DFT results

## monoclinic HfO<sub>2</sub> (#14), Li–N defect pair (Li<sub>i</sub>–N<sub>O</sub>), charge +1, spin 1/2, on the O site with 3 Hf at a mean 2.08 Å, about C1 symmetry, nucleus: O with 3 Hf at 2.07 to 2.15 Å and 1 Li at 2.27 Å, 2.67 Å from the atom with the most spin
HSE06 results
remark: this charge is never the stable one
net p spin on the atom (in its PAW sphere): 0.032 electrons

## dangling bond on a Ga atom back-bonded to two As and one O, near the interface between Al<sub>2</sub>O<sub>3</sub> and GaAs(001) terminated by Ga, 0.8 Å into the GaAs from interface 1, the upper cation-terminated (001) face of GaAs against Al2O3, total charge 0, reaction: among the atoms of Ga-H + HF, a step that breaks Ga-H, Al-O, Al-O, O-Al and F-H and forms Ga-O, O-Al, O-Al, Al-F, Al-F, Al-O, Al-O and H-H
HSE06 results
remark: one path at one site in one model; the start was held apart, and is no minimum; not checked against measurements
energy of the initial state relative to the neutral passivated site alone and HF in the gas: 0.94 eV

## β-Si3N4(0001) with 6.0 NH2 and 6.0 NH per nm², reaction N-Ta(NtBu)(NEt2)2* + NH3 + NH3 → N-Ta(NtBu)(NH2)(NEt2)* + HNEt2 + NH3 (co-reactant's ligand exchange; following N-H* + Ta(NtBu)(NEt2)3 → N-Ta(NtBu)(NEt2)2* + HNEt2; the grafted Ta is bonded to one NH of the surface), 1.50 nm² cell
r2SCAN+rVV10 results
highest occupied level of the slab (before the step, relative to vacuum): -4.28 eV
lowest unoccupied level of the slab (before the step, relative to vacuum): -0.68 eV
change in the cell's outward dipole (at the transition state, from the surface before the step): -0.33 e Å

## α-cristobalite SiO2(101) with 4.9 single silanols per nm², reaction O-H* + Ta(OEt)5 → O-Ta(OEt)4* + EtOH (first ligand exchange), 1.63 nm² cell
rev-vdW-DF2//r2SCAN+rVV10 results
remark: r2SCAN+rVV10 missed its lab check on barriers
activation barrier (from the adsorbed state): 0.00 eV
transition-state energy (relative to the separated reactants): -1.51 eV
reverse barrier (from the adsorbed products): 0.38 eV